According to MACE-MPA-0 (machine-learned potential), a (11-20) slab of RhAl3 (space group No. 187) (7.3 Å film) has a surface energy per unit area of 1.34 J/m². According to PBE+D3(BJ), a (100) slab of Cd3SeTe2 (space group No. 119) (4.5 Å film) (remark: doubtful: it includes the strain energy of another functional's geometry) has a surface energy per unit area of 0.35 J/m². According to RPBE, a Te_Ge⁰ center in a sheet of GaGeTe (24-atom cell) (remark: doubtful) has a work function φ of 3.88 eV. According to PBEsol, tetragonal PbTiO3 (space group P4mm) has a static k value of 78.0. Experimentally, it has a static permittivity of 190 (298 K). At the PBE level, a (001) slab of NbPdSi (space group No. 62) (7.5 Å film) shows a mean nearest-neighbour (NN) spacing of 2.532 angstrom, an extent of the slab's atomic coordinates along the surface normal of 5.889 angstrom and a smallest interatomic separation of 2.445 angstrom. According to LDA+SOC, a sheet of HfZrSe2Te2 (space group P2/m) (1 layer) (remark: doubtful: it includes the strain energy of another functional's geometry) has a ΔHf of -1.00 eV atom⁻¹. At the PBE level, Cd5S2Se2Te (space group No. 119) shows a theoretical largest gap near EF of 0.419 eV and a theoretical energy gap between occupied and unoccupied states of 0.419 eV. At the r²SCANh level, a neutral Zn vacancy in Mg3ZnO4 (space group R-3m) (32-atom cell) shows a theoretical largest gap near EF of 4.773 eV, a theoretical energy gap between occupied and unoccupied states of 0.000 eV, a total magnetic moment per cell of 2 Bohr magnetons and a largest atomic spin magnetic moment of 0.240 Bohr magnetons. At the PBE level, a (010) slab of PbGeO4 (space group No. 65) (6.9 Å film) shows a conduction band minimum below the vacuum level of 7.21 eV. At the PBE level, a Li_i⁰ center in zinc-blende AlP (32-atom cell, P-rich) (remark: doubtful: it includes the strain energy of another functional's geometry) shows a formation enthalpy of 0.52 eV. According to HSE06, a nanosheet of Sr3CaCd4Br16 has a conduction band minimum below the vacuum level of 3.78 eV. At the HSE06@PBE level, a V_Te⁰ center in a sheet of Al2TeSe (36-atom cell) (remark: doubtful) shows a conduction band minimum below the vacuum level of 3.86 eV. According to PBE, a neutral B vacancy in Mg6Zn2BN (space group P4/mmm) (40-atom cell, from the pure elements) has a formation enthalpy of -1.60 eV. According to PBE, a (11-20) slab of Si2CGe (space group No. 156) (3.5 Å film) has a mean nearest-neighbour (NN) spacing of 1.938 angstrom, an extent of the slab's atomic coordinates along the surface normal of 2.891 angstrom and a smallest interatomic separation of 1.782 angstrom. According to MACE-MPA-0 (machine-learned potential), NbW3S3Se4Te (space group No. 8) (remark: doubtful: it includes the strain energy of another functional's geometry) has an energy of mixing ΔE_mix (reference states: W4S3Se4Te and Nb4S3Se4Te, both in space group Cm) of -0.085 meV per atom. At the LDA level, a (10-10) slab of ScRuGe (space group No. 189) (11.9 Å film) shows a surface energy per unit area of 2.33 J/m². At the PBEsol level, N substituting for O (5-fold site) in Sr2HfRuO6 (space group C2/m) (8.33% N) shows a density of electronic states g(E) within roughly 0.4 eV on either side of the Fermi level of 0.394 states/eV per atom, a spin polarization near EF of -19.15 %, a total magnetic moment per cell of 2.073 Bohr magnetons and a largest atomic spin magnetic moment of 1.313 Bohr magnetons. At the SevenNet-0 (machine-learned potential) level, a (001) slab of Ta4N5 (space group No. 87) (4.3 Å film) shows a surface energy per unit area of 1.35 J/m². At the PBEsol level, a (11-20) slab of PbSiGe2 (space group No. 160) (8.3 Å film) shows a mean nearest-neighbour (NN) spacing of 2.489 angstrom, an extent of the slab's atomic coordinates along the surface normal of 7.570 angstrom and a smallest interatomic separation of 2.407 angstrom. At the PBE+D3(BJ) level, P substituting for Se (site 4 of 4) in NbWSe4 (space group P-3m1) (1 in 24) shows a ΔE_sub of 1.41 eV. At the r²SCAN level, a V_Al⁰ center in Ir3Al (space group No. 221) (32-atom cell) shows an average displacement of first-nearest-neighbor atoms away from the defect site of -0.035 angstrom and a maximum host-atom displacement of 0.035 angstrom. At the rev-vdW-DF2 level, a Pb_Al center in ScAlSe3 (space group No. 156) (1 in 7) shows a ΔE_sub of 2.05 eV. According to HSE06, a Pb_i⁰ center in Pb2HfTiO6 (space group No. 25) (30-atom cell) has a theoretical largest gap near EF of 1.398 eV and a theoretical energy gap between occupied and unoccupied states of 0.480 eV. According to PET-OMat-S (machine-learned potential), a (100) slab of HfZr5N6 (space group No. 12) (6.9 Å film) has a surface energy per unit area of 1.17 J/m².